CsTlSiF6 (P312) | HSE06 | computed smallest direct gap: 6.01 eV | computed E_gap with SO coupling: 5.54 eV | computed smallest same-k valence-to-conduction gap with SOC: 5.78 eV
Li2LaNpTe4 (P2/m) | r²SCAN+rVV10 | net magnetization: 0.0 μB/atom
Li3Mg2SbS6 (C2/m) | r2SCAN | ΔEf: -1.2 eV per atom
KTlSO4 (P21/m) | r²SCAN shifted to the HSE06 gap | principal refractive index at 589 nm (31° from a): 1.70 | RI at 589 nm (13° from the c axis): 1.71 | RI at 589 nm (along b): 1.72
Ir2Al8Si (C2/m) | r2SCAN | avg. Bader vol. (Ir): 39.1 Å^3 | avg. Bader vol. (Al): 7.7 Å^3 | avg. Bader vol. (Si): 25.8 Å^3
Tl2CdNpS4 (P2/m) | HSE06 | computed smallest direct gap: 1.80 eV
ScMgIr2Ga2 (P-3m1) | r2SCAN | Drude plasma energy ħΩ_p: 4.45 eV | rms band velocity at the Fermi level: 7.31 ×10⁵ m/s | ρλ: 19.5 ×10⁻¹⁶ Ω m² | ħω_p,min: 3.33 eV | Drude plasma energy (maximum over directions): 4.91 eV | resistivity scaling figure of merit ρλ for the best axis: 16.3 ×10⁻¹⁶ Ω m²
TlOs(SO4)2 (C2/m) | HSE06 | computed smallest direct gap: 2.24 eV